Simulation summary

compound	symmetry	system	functional	remark	result
Zr-atom interstitial in amorphous SiCN:H film material with hydrogen concentration of 39 at.%	-	charge +1, mean over cells' lowest sites	r2SCAN	the glass is a bond-switching model	Bader charge of Zr 2.00 e; net spin moment 1 μB
Ge(100)-p(2×2) (clean, buckled dimers)	-	Zr atom (bonded to 4 Cl, and to Ge of the surface) of intact adsorbed ZrCl4, coverage 0.78 per nm²	r2SCAN on r2SCAN+rVV10 geometries	less sure, as electrons probably drifted into a level that the hole pulls down	Bader charge of Zr (with the core hole, counting its charge) 1.94 e; adsorbate's gain of Bader electrons with the core hole (which overstates the charge transfer) 0.70
monoclinic zirconia	P2$_1$/c, No. 14	Ag substituting for Zr (Ag$_{Zr}$), charge +1	r2SCAN	metastable, as the same atoms form a lower defect; the ground state's spin is unsure	Bader charge of Zr (one atom 3.5 Å from the defect's centre) 2.67 e; Bader charge of O (one atom 3.5 Å from the defect's centre) -1.30 e; Bader charge of Zr (one atom 3.6 Å from the defect's centre) 2.68 e; Bader charge of Zr (one atom 3.7 Å from the defect's centre) 2.66 e; Bader charge of O (one atom 3.7 Å from the defect's centre) -1.30 e; Bader charge of O (one atom 4.3 Å from the defect's centre) -1.32 e
amorphous ZrO2 between TiN(001) electrodes with 5.2 more O per nm²	-	Zr atom (bonded to 5 O at 2.06 to 2.33 Å and 2 N at 2.09 to 2.73 Å; bonded to the added N; 2.7 Å into the amorphous ZrO2 from the electrode's outer plane) at N on O's site (2.0 Å into the amorphous ZrO2 from the electrode's outer plane) in a stack	r2SCAN	one small model of the interface	Bader charge of Zr (ground state) 2.60 e; gain of electrons on the atom with a core hole (in the bands within about 1 eV of the Fermi level) 0.18